Crystal	Space group	Case	Functional	Remark	Result
ordered Zr0.5Ti0.5N	R-3m, no. 166	+3% biaxial strain in the (0001) plane	BLYP	-	average DOS within approximately ±0.2 eV of the Fermi level 0.434 states/eV per atom; elastic strain energy 25.53 meV/atom; mean in-plane stress (negative in compression) 11.69 GPa
BiIn2Br	P-6m2, no. 187	-	rev-vdW-DF2	doubtful	average DOS within approximately ±0.2 eV of the Fermi level 0.101 states/eV per atom
Sn2CuCo	Pnnm, no. 58	-	RPBE	-	average DOS within approximately ±0.2 eV of the Fermi level 0.627 states/eV per atom
HfSnO2S2	Cmmm	at 16 GPa	DFT-PBEsol	-	average DOS within approximately ±0.2 eV of the Fermi level 0.137 states/eV per atom
Pb3Na	Pm-3m, no. 221	-	DFT (LDA)	doubtful	average DOS within approximately ±0.2 eV of the Fermi level 0.456 states/eV per atom; mean Fermi speed 6.561 10⁵ m/s
CdSnS2	P4mm, no. 99	-	rev-vdW-DF2	doubtful	average DOS within approximately ±0.2 eV of the Fermi level 0.130 states/eV per atom
Zn3LiB	P6/mmm, no. 191	-	DFT-PBEsol	doubtful	average DOS within approximately ±0.2 eV of the Fermi level 0.243 states/eV per atom
BePt2Si	Fm-3m, no. 225	-	DFT-r2SCAN	-	average DOS within approximately ±0.2 eV of the Fermi level 0.402 states/eV per atom; mean Fermi speed 8.186 10⁵ m/s